First-principles data

With LAK, we obtain for AlBNAs (space group P3m1) a DOS near EF (about ±0.4 eV) of 0.227 states/eV per atom.
With LDA, we obtain for B₂NSb (space group Amm2) a DOS near EF (about ±0.4 eV) of 0.263 states/eV per atom.
With SCAN, we obtain for RuCo₂NiSi₈ (space group Pmmm) (+1.5% isotropic strain within the (001) plane) a DOS near EF (about ±0.4 eV) of 0.327 states/eV per atom.
With LAK, we obtain for HfTaC₂ (space group P2/m) a DOS near EF (about ±0.4 eV) of 0.233 states/eV per atom.
Calculations on Ti2RuIrO8 (space group Cmm2) (-3% uniaxial strain along [010]) with revTPSS yield a DOS near EF (about ±0.4 eV) of 0.382 states/eV per atom, a spin polarization P close to the Fermi level of 2.05 % and a largest atomic spin magnetic moment of 0.654 Bohr magnetons.
Calculations on Ta₆CN₂ (space group P-31m) (P-31m ordered phase, 33% dissimilar pairs) with r2SCAN yield a DOS near EF (about ±0.4 eV) of 0.292 states/eV per atom and an energy relative to the P312 ordering of 7.156 meV/atom.
Calculations on elemental manganese (Mn) (space group P4₁32) with PBEsol yield a DOS near EF (about ±0.4 eV) of 1.472 states/eV per atom.
With r2SCAN+D3(BJ), we obtain for alpha-argentic fluoride (space group Pbca) (+2% isotropic strain within the (001) plane) a DOS near EF (about ±0.4 eV) of 0.472 states/eV per atom, an E(ε) − E(0) of 3.738 meV/atom and an average in-plane stress (tensile positive) of 2.556 GPa.
With PBE, we obtain for TaNb₅C₆ (space group R32) (at 3 GPa) a DOS near EF (about ±0.4 eV) of 0.752 states/eV per atom.
Calculations on Cr2WMoN4 (space group P3m1) (P3m1 order with 4% unlike pairs) with LDA yield a DOS near EF (about ±0.4 eV) of 0.594 states/eV per atom.
With PBE, we obtain for Co₄NiSi₁₀ (space group I4/m) (-0.75% isotropic strain within the (001) plane) a DOS near EF (about ±0.4 eV) of 0.281 states/eV per atom.
With PBE+D3(BJ), we obtain for V₂WMoS₈ (space group Pmm2) (-1.6% isotropic strain within the (010) plane) (remark: doubtful) a DOS near EF (about ±0.4 eV) of 0.462 states/eV per atom.
With optB88-vdW, we obtain for WRe₃O₁₂ (space group Pmm2) (remark: doubtful) a DOS near EF (about ±0.4 eV) of 0.355 states/eV per atom.
With r2SCAN, we obtain for Ti₃TaSi₈ (space group Cm) a DOS near EF (about ±0.4 eV) of 0.312 states/eV per atom.
With LDA, we obtain for Sn₅Ge₁₁ (space group Pmm2) (-0.75% isotropic strain within the (010) plane) a DOS near EF (about ±0.4 eV) of 0.058 states/eV per atom.
Calculations on TiCo6Ge6 (space group P6/mmm) (+2% biaxial strain in the (11-20) plane, other dimensions held) with LDA yield a DOS near EF (about ±0.4 eV) of 0.885 states/eV per atom.
With LAK, we obtain for Ru₄PdNi₃Si₄ (space group Pm) (+1% uniaxial deformation along [010], cell otherwise fixed) a DOS near EF (about ±0.4 eV) of 0.654 states/eV per atom.
With PBEsol, we obtain for In₂AlAsSb₂ (space group C2/m) a DOS near EF (about ±0.4 eV) of 0.348 states/eV per atom.
Calculations on nickel (Ni) (spin-restricted) with LDA (remark: doubtful) yield a DOS near EF (about ±0.4 eV) of 2.177 states/eV per atom.
Calculations on W₃MoSi₈ (space group P2/m) (+2.4% uniaxial strain parallel to [001]) with PBE yield a DOS near EF (about ±0.4 eV) of 0.131 states/eV per atom.
Calculations on NbTiSi₄ (space group C2/m) (+1.5% isotropic strain within the (001) plane) with rSCAN yield a DOS near EF (about ±0.4 eV) of 0.394 states/eV per atom.
Calculations on MnPt₅Ni₆ (space group P4/mmm) with WC yield a DOS near EF (about ±0.4 eV) of 1.448 states/eV per atom, a spin polarization P close to the Fermi level of -20.52 % and a largest atomic spin magnetic moment of 3.236 Bohr magnetons.
Calculations on HfZrCN (space group Pmn21) with PBE yield a DOS near EF (about ±0.4 eV) of 0.331 states/eV per atom and an energy relative to the Pmm2 ordering of 14.70 meV/atom.
With r2SCAN, we obtain for Ga₂NAs (space group Pm) a DOS near EF (about ±0.4 eV) of 0.075 states/eV per atom.